Simulation summary

the ordered CoGe0.5Si0.5 (1 0 0) surface [No. 12] (17.3 Å film) was studied in DFT-PBE, where its work function Φ equals 4.47 eV. Within DFT (LDA), the FeB-type titanium monosilicide (0 0 1) surface [No. 62] (5.0 Å film) is found to have a work function Φ of 4.51 eV. Within PBE+D3, the (100) surface of Mg3Zn2O5 [C2/m] (8.7 Å film) is found to have a work function Φ of 5.24 eV. Within rSCAN, the LiAg2 (0001) surface [No. 164] (6.8 Å film) is found to have a work function Φ of 4.24 eV. Within DFT (LDA), the WMo2 (0 0 1) surface [No. 69] (13.3 Å film) is found to have a work function Φ of 4.53 eV. The (1 0 0) facet of tin (Sn) [No. 74] (5.8 Å film) was studied in DFT-PBEsol, where its work function Φ equals 4.01 eV. Experimentally, Sn (I41/amd) has a work function of 4.4 eV ((100) face). Within vdW-DF-cx, an atomically thin sheet of ZrSnSe4 [No. 10] (2 layers) is found to have a work function Φ of 5.96 eV. Within DFT-PBE, the (0001) surface of InAl3 [P63/mmc] (10.3 Å film) is found to have a work function Φ of 3.99 eV. Within WC, the VCo2Al (1 1 0) surface [No. 225] (4.0 Å film) is found to have a work function Φ of 4.51 eV. Within DFT (LDA), the (1 0 0) facet of indium bismuthide (InBi) [No. 129] (14.9 Å film) is found to have a work function Φ of 4.34 eV. Within optB88-vdW, the NbVC (0 1 0) surface [No. 11] (7.5 Å film) is found to have a work function Φ of 3.78 eV. the Mn2Cu3 (1 0 0) surface [No. 12] (7.3 Å film) was studied in DFT-PBEsol, where its work function Φ equals 4.15 eV. the RuPt4 (0 0 1) surface [No. 71] (6.9 Å film) was studied in DFT-PBEsol, where its work function Φ equals 4.83 eV. the TiMoFe2 (1 1 0) surface [No. 123] (4.2 Å film) was studied in DFT (LDA) (remark: doubtful), where its work function Φ equals 4.27 eV. A (0001) surface slab of AuAg3 (about 9 Å thick, with Pd for the outermost Ag) was studied in DFT-PBEsol, where its work function Φ equals 5.31 eV. The (101) surface of Ta2Si [I4/mcm] (9.7 Å film) was studied in DFT (r2SCAN), where its work function Φ equals 3.98 eV. An atomically thin sheet of Sn2Ge2Se7O was studied in DFT-PBE (remark: doubtful), where its work function Φ equals 5.76 eV. Within DFT-PBE, the ZrWC2 (11-20) surface [No. 187] (4.6 Å film) is found to have a work function Φ of 3.64 eV. Within r²SCAN+rVV10, the HfSnO4 (0 1 0) surface [No. 65] (3.5 Å film) is found to have a work function Φ of 5.94 eV. An atomically thin sheet of SnCuO2 [No. 99] (1 layer) was studied in LDA+U (remark: doubtful), where its work function Φ equals 5.61 eV. the ordered Ge0.5Si0.5P (0 1 0) surface [No. 8] (8.6 Å film) was studied in DFT (r2SCAN), where its work function Φ equals 5.08 eV. The (10-10) surface of PdTe2 [P-3m1] (7.1 Å film) was studied in DFT (LDA), where its work function Φ equals 5.03 eV. Within DFT (r2SCAN), a (110) film of EuO (about 9 Å thick) is found to have a work function Φ of 2.48 eV. Within DFT (LDA), an atomically thin sheet of CrPSe4 [No. 12] (1 layer) is found to have a work function Φ of 5.17 eV. A (100) surface slab of ordered Hf0.5Ti0.5Si (about 7 Å thick (on the ordered crystal's own axes), with W for the outermost Ti) was studied in DFT-PBEsol, where its work function Φ equals 4.18 eV. the CoNiSi4 (1 0 1) surface [No. 123] (9.2 Å film) was studied in WC, where its work function Φ equals 5.02 eV. Within revPBE+D3(BJ), the (0001) surface of Cu3Sn [P63/mmc] (8.4 Å film) is found to have a work function Φ of 4.49 eV. Within DFT-PBEsol, the TaW (1 0 0) surface [No. 65] (9.6 Å film) is found to have a work function Φ of 4.12 eV. Within DFT-PBE, the (100) surface of HfSi2 [Fddd] (5.1 Å film) is found to have a work function Φ of 3.66 eV. In experiments on HfSi2 (Cmcm), the work function is 4.51 eV (298 K). the orthorhombic TiPd martensite (0 0 1) surface (9.8 Å film) was studied in DFT (r2SCAN), where its work function Φ equals 4.01 eV. the TiMoGe2Si2 (1 0 0) surface [No. 5] (6.3 Å film) was studied in DFT-PBEsol, where its work function Φ equals 4.40 eV. the HfTiN (0 1 0) surface [No. 65] (14.9 Å film) was studied in DFT-PBEsol, where its work function Φ equals 3.61 eV.